{"formula": "RbIF6", "sg": "R-3, No. 148", "case": "on the lattice of CsIF6", "xc": "HSE06 hybrid DFT", "calculated bandgap [eV]": 5.08}
{"formula": "BaGeP2", "sg": "I-42d, No. 122", "xc": "GLLB-SC", "calculated bandgap [eV]": 1.27}
{"formula": "ordered Sn0.125Ge0.25Si0.625", "sg": "Pmm2, No. 25", "xc": "HSE06 hybrid DFT", "lowest optical phonon frequency at Γ (imaginary shown as negative) [cm-1]": 75.73}
{"formula": "AuKSi2", "sg": "P4/mmm, No. 123", "xc": "optPBE-vdW", "remark": "doubtful: the gap is so narrow that the bands may be inverted", "electron band mass [m_e]": 0.41}
{"formula": "ordered In0.25Al0.75Sb0.5P0.5", "sg": "P3m1, No. 156", "xc": "PET-OMat-S (machine-learned potential)", "V/N [Å3/atom]": 26.7}
{"formula": "ordered Mg0.5Zn0.5O", "sg": "Cmmm, No. 65", "case": "+1% biaxial strain in the (001) plane, other dimensions held", "experimental value": "Mg0.5Zn0.5O (alloy): band gap 4.5 eV (film)", "xc": "HSE06 hybrid DFT", "calculated bandgap [eV]": 3.72}
{"formula": "AgCuCl6", "sg": "P312", "xc": "DFT (PBEsol)", "second-order elastic constant C33 [GPa]": 64.99, "second-order elastic constant C44 [GPa]": 13.85, "Poisson's ratio from the Hill-averaged bulk and shear moduli": 0.369, "polycrystalline longitudinal sound velocity [km/s]": 3.804, "S-wave velocity of the polycrystalline material [km/s]": 1.734, "θD from the mean sound velocity [K]": 212.8}
{"formula": "YSc2AlN4", "sg": "R-3m", "xc": "M06-SX", "calculated bandgap [eV]": 1.42}